compound  symmetry  case  method  remark  result
the aqueous cleavage of the In-P bond of In(OH)2(H2O)-PH2 (a cluster model of InP) by water  -  3 further explicit waters, in pure water, hydrolysis  ωB97M-V/SMD//B3LYP-D4  this method missed its lab check; no saddle was found, so a constrained structure stands in for it; includes the metal's uptake of water; the metal may hold too few waters  electronic energy of the second transition state (In–P bond breaking) with respect to the isolated reactants -6.3 kJ/mol
gas-phase reaction Zn(C2H5)2 → ZnH(C2H5) + C2H4  -  -  PBE0-D3(BJ)  -  transition-state imaginary frequency, given as a positive number 772 cm-1; length of the breaking C-H bond in the transition state 1.673 Å; length of the breaking Zn-C bond in the transition state 2.099 Å; zinc-hydrogen distance in the activated complex (bond being formed) 1.663 Å
monoclinic HfO2  P21/c  Mg on Hf's site next to W on Hf's site, charge 0, atom: O with 1 W at 1.82 Å, 1 Hf at 2.16 Å and 1 Mg at 2.38 Å, 1.8 Å from the defect  r²SCAN  -  net Bader charge on O in the ground state -1.11 e; change in O Bader charge relative to the perfect crystal 0.18 e
amorphous InGaZnO4 surface carrying 6.9 × 10¹⁴ OH/cm²  -  band of the bend of OH bonded to Ga and In (the 3rd highest in wavenumber of 3 such; 2 modes per cell) at the reacting site before the step O-H* + AlMe3 → O-AlMe2* + CH4, supercell cross-section 1.2 nm²  r2SCAN+rVV10  such values missed their lab check in r2SCAN+rVV10; one small patch, and a learned potential made the glass  intensity-weighted ⟨ν̃_harm⟩ 810 cm-1; harmonic vibrational frequency upon H-to-D isotopic substitution 617 cm-1
gaseous BCl2(NC4H8)  -  name: dichloro(pyrrolidino)borane  r2SCAN-D4//ωB97X-D3(BJ)  not checked against measurements; the ion is at best metastable; a dipole-bound anion wouldn't show in this basis  adiabatic electron affinity (AEA) -0.44 eV
HfZrO4  Pc  La on Hf's site next to Ta on Hf's site, polar orthorhombic phase, Hf and Zr in alternate (001) planes, charge +1, spin 1/2, about C1 symmetry, nucleus: Zr with 7 O at 2.03 to 2.29 Å, 4.03 Å from the atom with the most spin  PBEsol on HSE06 geometries  a lower, rearranged state exists  e²qQ/h (⁹¹Zr) 23.4 MHz; net spin within the atom's Voronoi cell 0.008 electrons
amorphous InGaZnO_x (In/Ga/Zn molar ratio 1/4/1)  -  O atom (bonded to 1 In and 2 Ga; 3.07 Å from the defect) at an O vacancy holding one H (charge +1; as H on metal; the missing O was bonded to 2 Ga and 1 Zn; nearest metals Ga at 1.7 Å, Ga at 2.2 Å, Zn at 2.7 Å, Ga at 2.9 Å and Ga at 3.5 Å)  HSE06 on r2SCAN geometries  such values missed their lab check; a learned potential made the glass  ¹⁷O NMR quadrupolar coupling parameter C_Q 4.73 MHz
bare Mo(110)  -  band of the C-C stretch of CH3 bonded to C (one mode per cell) at the reacting site before the step Et* + H* → C2H6 (earlier: C2H6 dissociates at a bond to H), 1.1 nm² cell  GGA-PBEsol  -  mean bond length ⟨r⟩ of the stretching bonds 1.511 Å
single adatom of Bi at a step of type A (square microfacet) on Os(0001)  -  -  transition-state theory on r2SCAN+rVV10  this method missed its lab check on barriers  per-path rate constant for adatom hopping on the terrace at 25 °C 1.1e+09 s⁻¹; per-path rate constant for adatom hopping on the terrace at 100 °C 4.5e+09 s⁻¹; per-path rate constant for adatom hopping on the terrace at 250 °C 2.2e+10 s⁻¹; per-path rate constant for adatom hopping on the terrace at 400 °C 5.5e+10 s⁻¹
Pt at the (10-11)[1-210] symmetric tilt grain boundary in hcp Ru  -  one solute atom per 0.66 nm²  r²SCAN  this method missed its lab check  energy change on moving the solute from a substitutional site in bulk Ru to the most stable segregation site -0.07 eV
m-ZrO2  -  Zr self-interstitial, total spin moment of 1 μB in the +1 charge state and 0 μB in the 0 charge state  r²SCAN  the host also self-traps holes; such energies were too low in their lab check  vertical photoluminescence energy for hole capture at charge 0 3.12 eV
O vacancy near the interface of amorphous SiO2 on monolayer MoS2  -  2.5 Å into the amorphous SiO2 from interface 1, total charge 0, reaction: Si-Si + NH3 → Si-NH2 + H-Si  HSE06+D3(BJ)  one path at one site in one model; not checked against measurements  energy of the initial state with respect to the neutral site plus free NH3 -1.04 eV; saddle-point energy relative to the neutral site and NH3 at infinite separation 0.34 eV; relative energy of the final state (zero: separated neutral site and NH3 gas molecule) -2.36 eV
diffusion of the interstitial F along the Σ5 (310)[001] symmetric tilt grain boundary in CsCl-type RuAl  -  -  RPBE  not checked against measurements  migration barrier Em, [001] direction 0.23 eV; migration barrier Em, [1-30] direction 2.47 eV; lowest-direction migration energy relative to bulk 0.13 eV; migration barrier in the easiest direction minus the bulk's, plus the segregation energy -2.49 eV
diamond cubic Si  Fd-3m  Au on Si's site next to interstitial Mn, charge -1, spin 5/2, about C3v symmetry, nucleus: Mn with 9 Si at 2.50 to 2.76 Å and 1 Au at 2.52 Å, part of the defect and with the most spin  r2SCAN on HSE06 geometries  sensitive to the k-mesh  net spin within the atom's Voronoi cell 3.840 electrons
adsorbed cyclo-C(CO)CHCHCHCH on the (111) surface of platinum  -  -  rev-vdW-DF2  -  ΔZPE of adsorption 0.01 eV; q_Bader(ads) 0.03 e; adsorption-induced work function change at a coverage of one adsorbate per 1.29 nm² -0.63 eV; harmonic ν_max of the adsorbate 3092 cm-1
the reaction Ir(acac)(CO)2* → Ir(CO)2* + acac* on Ir(111) precovered with 5.6 NH per nm²  -  1.61 nm² cell, acac: acetylacetonate  rev-vdW-DF2  this method missed its lab check on clean surfaces' barriers; the layer has a lower arrangement that the search missed; the barrier may be far too high, as the path may not begin at the reactant's lowest pose; the layer rearranges into a higher form than its reference, and a lower one may exist; the search may have missed a lower arrangement of the layer; DFT didn't follow the whole path  activation barrier relative to the adsorbed reactant 1.88 eV; ETS relative to the gas-phase reactant -0.52 eV; ΔΔE_TS (covered − clean, each vs. gas phase) 1.31 eV
gaseous MoCp2(OH)2  -  -  ωB97X-D3(BJ)  -  μ_tot 3.98 D
HBr on GaN(10-10) where each outermost Ga holds one OH and each outermost N holds one H  -  coverage 1.01 × 10¹⁴ cm⁻², molecular state  r2SCAN+rVV10  at best metastable, as a reacted form is lower in r2SCAN+rVV10  total Bader charge summed over the adsorbate atoms, net of nuclear charge 0.01 e; change in vacuum level on adsorption -0.12 eV
Al2SbAs  P-4m2, No. 115  W interstitial, ordered alloy  r2SCAN+rVV10  -  shortest W–Al bond length, q = +2 2.70 Å; shortest W–Al bond length, q = +1 2.65 Å; shortest W–Al bond length, q = 0 2.64 Å
Zn-site-doped InGaZnO4 (R3m, La/(La + Zn) = 6.25 at.%, N_La = 7.7×10²⁰ cm⁻³)  -  periodically doped crystal, Ga and Zn segregated by layer, neutral dopants, cell held at the pristine r2SCAN size and shape, no spin-orbit interaction  r²SCAN  not checked against measurements  rms electron–impurity matrix element times supercell volume at momentum transfer 0.60 Å⁻¹, 1.09 eV from the band edge 13 eV Å³
amorphous In-Ga-Zn oxide (In:Ga:Zn = 4:2:3)  -  O atom (bonded to 1 In and 2 Zn; 2.88 Å from the defect) at an O vacancy with one H 3.4 Å away (charge -1; as H on metal; the missing O was bonded to 1 In, 1 Ga and 2 Zn; the metals nearest to the vacant site are In at 1.4 Å, In at 2.1 Å, In at 2.1 Å, Zn at 3.0 Å and Ga at 3.4 Å)  HSE06 on r2SCAN geometries  such values missed their lab check; a learned potential made the glass; metals trap two of the electrons, and in HSE06 such forms are almost never as stable as charge +1  ¹⁷O NMR quadrupolar coupling parameter C_Q 4.55 MHz
Ti diffusion along the coincidence interface of Rh(111) with Ti-terminated TiN(111)  -  matched at 16:13 surface cells, rotated by 13.9°, TiN strained by -0.4% and -0.4%  RPBE  the same calculation in r2SCAN missed its lab check; an idealized interface  energy penalty for substitutional occupancy by Ti relative to its most stable state there 0.00 eV
(0001) surface of β-Si3N4 covered with NH2 (6.0 nm⁻²) and NH (6.0 nm⁻²)  -  reaction N-H* + Sn(tBu)(NMe2)3 → N-Sn(tBu)(NMe2)2* + HNMe2 (first ligand exchange), slab area 1.50 nm² per cell  transition-state theory on HSE06-D3(BJ)//r2SCAN+rVV10  r2SCAN+rVV10 missed its lab check on barriers  log10 of the rate constant (s⁻¹) for reaction from the adsorbed state at 100 °C -3.6; log10 of the rate constant (s⁻¹) for reaction from the adsorbed state at 200 °C -0.1; log10 of the rate constant (s⁻¹) for reaction from the adsorbed state at 300 °C 2.2; log10 of the rate constant (s⁻¹) for reaction from the adsorbed state at 400 °C 3.8
amorphous In-Zn oxide (In:Zn = 2:1)  -  Zn atom (neighbours O at 1.97, 2.00 and 2.03 Å; H at 1.64 Å; nearest metal Zn at 2.97 Å; 1.64 Å from the defect) at interstitial H (charge -1; as H on metal; nearest metals Zn at 1.6 Å, Zn at 1.8 Å, Zn at 2.9 Å, In at 2.9 Å and In at 3.1 Å)  r²SCAN  such values missed their lab check; a learned potential made the glass; usually not the lowest form at this charge  ⁶⁷Zn quadrupolar coupling constant C_Q -14.6 MHz; EFG tensor asymmetry 0.37